Calculated properties

crystal & symmetry & system & functional & result \\
\hline
CdSc$_{2}$Se$_{4}$ & - & 2D sheet & HSE06 & EA 3.7 eV \\
CaZn$_{2}$P$_{2}$ & P$\bar{3}$m1 & - & PET-MAD-S 1.6 (machine-learned potential) & lowest optical phonon frequency at Γ (imaginary shown as negative) 93.26 cm⁻¹ \\
Pd$_{3}$AuSn$_{2}$ & P$\bar{3}$m1 & uniaxial [1$\bar{1}$00] strain of -2% & GGA-PBEsol & mean ε$_{trans}$ 0.866 % \\
Sn$_{4}$S$_{5}$Se$_{3}$ & Pm & - & optB88-vdW & ΔH$_{f}$ -0.5 eV atom⁻¹ \\